crystal, space group, case, functional, remark, result
orthorhombic Bi4Ba3Li4, "Immm, no. 71", "structure optimized with r2SCAN, axes chosen so that c > b > a", HSE06 + Boltzmann transport with a constant mean free path, "not checked against measurements; without dispersion, so weakly bound layers or chains may lie too far apart; its Fermi surface is small, so slight doping could change this greatly", "transverse orbital magnetoresistance Δρ/ρ (averaged over three axes, with field times mean free path at 100 T nm) 3.1 %; transverse orbital magnetoresistance Δρ/ρ (averaged over three axes, with field times mean free path at 1000 T nm) 120 %; longitudinal orbital magnetoresistance Δρ/ρ (averaged over three axes, with field times mean free path at 100 T nm) 0.33 %; longitudinal orbital magnetoresistance Δρ/ρ (averaged over three axes, with field times mean free path at 1000 T nm) 3.5 %"
sapphire (Al2O3), -, "Cl_O–H_i center, charge +1, spin 1/2, about C1 symmetry, nucleus: Al with 5 O at 1.78 to 2.04 Å, 1 H at 1.83 Å and 1 Cl at 2.26 Å, 1.83 Å from the atom with the most spin", r2SCAN on HSE06 geometries, this charge is never the stable one, quadrupole coupling eQVzz/h of ²⁷Al -4.35 MHz; net spin on the atom (in its Voronoi cell) 0.008 electrons
reduced-density amorphous InGaZnO4 (ρ = 4.75 g cm⁻³), -, "O atom (bonded to 3 In and 1 Zn; 2.71 Å from the defect) at an O vacancy holding one H (charge +1; as H on metal; the missing O was bonded to 2 In and 1 Zn; nearest metals In at 1.7 Å, In at 2.4 Å, Ga at 3.1 Å, Zn at 3.3 Å and In at 3.6 Å)", r²SCAN, "not checked against measurements; a learned potential made the glass; without the cell's charged background, about 0.2 eV higher per unit of positive charge; with the core hole its sign may differ", initial-state O 1s binding-energy shift (relative to its element's mean in the defect-free film) 0.10 eV; initial-state O 1s binding-energy shift (relative to the same atom without the defect) -0.21 eV
gaseous Mo(O)Me, -, name: methyloxomolybdenum, ωB97M-V//ωB97X-D3(BJ), a ground state's spin is unsure, Mo 5s share of the extra electron's orbital in the relaxed anion 55 %; Mo 4d share of the extra electron's orbital in the relaxed anion 35 %; share of the extra electron's orbital in the relaxed anion that lies outside the free atoms' occupied shells 5 %; root-mean-square radius of the extra electron's orbital in the relaxed anion 2.1 Å
the reaction Ru(CH3)Cp(CO)2* → Ru(CH3)(CO)2* + (Cp)* on Ru(0001), -, -, rev-vdW-DF2, this method puts whole depositions too far uphill, reaction energy (each species adsorbed separately) -0.98 eV
the gas-phase reaction Ir(EtCp)(cod) → Ir(EtCp) + cod, -, "cod: 1,5-cyclooctadiene", r2SCAN+rVV10//PBE0-D3(BJ), not checked against measurements, reaction enthalpy at 298 K 497.5 kJ/mol
m-ZrO2, -, "C_O–Ge_Zr center, charge -2, on the O site with 4 Zr at 2.15 to 2.27 Å, atom: Ge with 3 O at 1.82 to 1.93 Å and 1 C at 1.90 Å, part of the defect", r²SCAN, -, Bader charge of Ge (ground state) 2.04 e
V_O + H near the interface of a-SiO2 on a-InGaZnO4 (model 2), -, "a-SiO2 side of interface 2, d = 0.5 Å", HISS, one site in one model; shallow levels aren't counted; the passivant doesn't stay bonded at the defect; its depth differs with its charge, stable charge with the Fermi level at the VBM of amorphous InGaZnO4 3 e; stable charge with the Fermi level at the CBM of amorphous InGaZnO4 1 e
"In-Ga-Zn oxide (amorphous, 2:1:3 metal atomic ratio)", -, "Zn atom (with a share of the trapped electrons; neighbours O at 1.94, 2.03 and 2.05 Å; nearest metal In at 2.80 Å; 1.71 Å from the defect) at an O vacancy (charge 0; the missing O was bonded to 1 In, 1 Ga and 2 Zn; nearest metals Zn at 1.7 Å, In at 1.7 Å, Ga at 2.0 Å, Zn at 2.4 Å and Zn at 3.5 Å)", HSE06 on r2SCAN geometries, "such values missed their lab check; a learned potential made the glass; it may ionize in a larger cell; includes a lasting rearrangement of the glass; the sign means little, as η is near 1", quadrupole coupling C_Q of ⁶⁷Zn 21.5 MHz; field-gradient asymmetry η 0.89
gaseous WSCl4, -, name: tetrachlorosulfidotungsten, ωB97X-D3(BJ), -, W-S distance 2.063 Å; W-Cl distance (center to ligand) 2.280 Å; smallest Cl-W-Cl angle 86 degrees; largest Cl-W-Cl angle 151 degrees; Cl-W-S angle 105 degrees
tetragonal-phase (P4mm) BaTiO3(001) with IrO2-terminated SrIrO3(001) top and bottom contacts shorted together, -, "17 cation planes thick, ending in BaO, cubic perovskite SrIrO3 strained to fit the film, abrupt single-domain model, planes counted from the interface that the polarization points away from", r2SCAN+rVV10, not checked against measurements, mean cation Bader charge in cation plane 13 1.56 e; mean cation Bader charge in cation plane 14 2.30 e; mean cation Bader charge in cation plane 15 1.56 e; mean cation Bader charge in cation plane 16 2.29 e; mean cation Bader charge in cation plane 17 1.56 e
reaction Me-amd* + HI* → HMe-amd* + I* on Ir(111), -, "HMe-amd: N,N'-dimethylacetamidine, Me-amd: N,N'-dimethylacetamidinate", RPBE//rev-vdW-DF2, -, activation barrier from the separately adsorbed reactants 0.48 eV